First-principles data

Calculations on LuIn2GaN4 (P3m1) with DFT-r2SCAN yield a conduction-band effective mass of 0.14 m₀.
Calculations on Rb3CuI2 (Immm) with DFT-r2SCAN (remark: doubtful) yield a conduction-band effective mass of 1.13 m₀.
Calculations on Sc2Bi3Sb3S12 (R3) with DFT (LDA) yield a conduction-band effective mass of 0.57 m₀.
Calculations on ordered CsAuZn0.5Hg0.5Te2 (C222) with r²SCAN+D3(BJ)-ATM yield a conduction-band effective mass of 0.33 m₀.
With DFT-r2SCAN, we obtain for MgYCuP2 (P3m1) a conduction-band effective mass of 0.45 m₀.
Calculations on CaHfSiO5 (C2/c) with r²SCAN+D3(BJ)-ATM yield a conduction-band effective mass of 0.81 m₀.
With DFT-PBEsol, we obtain for ordered K0.2Na0.8I (R-3m) a conduction-band effective mass of 0.27 m₀.
With DFT-PBEsol, we obtain for CaB2HfO6 (R-3c) a conduction-band effective mass of 1.59 m₀.
With DFT-r2SCAN, we obtain for Mg2V2O7 (C2/m) (remark: doubtful) a conduction-band effective mass of 2.30 m₀.
Calculations on Mg3HgZn2Te6 (P3m1) with AK13 yield a conduction-band effective mass of 0.23 m₀.
With DFT-r2SCAN, we obtain for Rb4IBr3F4 (Amm2) a conduction-band effective mass of 1.27 m₀.
With vdW-DF2, we obtain for La2Al2TeSe3 (Pm) a conduction-band effective mass of 0.95 m₀.
With DFT-PBEsol, we obtain for ordered LiTa0.5Nb0.5O3 (Amm2) (remark: doubtful) a conduction-band effective mass of 2.57 m₀.
Calculations on ZnInGaS4 (I-4) with SOGGA yield a conduction-band effective mass of 0.19 m₀.
With rMS-RPBEl, we obtain for ZnIn2SiO6 (R3) a conduction-band effective mass of 0.22 m₀.
With BEEF-vdW, we obtain for Mg3In2O6 (R3m) a conduction-band effective mass of 0.30 m₀.